Computed values

| compound | symmetry | method | result |
|---|---|---|---|
| Pb7CdGa16Te16Se16 | C2 | DFT-PBEsol | ρ 6.24 g/cc; energy relative to competing phases 30 meV per atom |
| ScRh2Sb | Fm-3m | DFT-r2SCAN | ρ 9.36 g/cc; energy relative to competing phases 66 meV per atom; cohesive energy 5.19 eV/atom; electronic DOS g(EF) 0.92 per eV per atom |